Simulation summary

rutile TiO2, (110) film at +0.5% biaxial strain, space group Ima2 / DFT (PBEsol) (remark: not checked against measurements) / lowest optical phonon frequency at q = 0 (24-atom cell, no non-analytic correction) 18 cm^-1 / highest optical phonon frequency at q = 0 (24-atom cell, no non-analytical correction) 790 cm^-1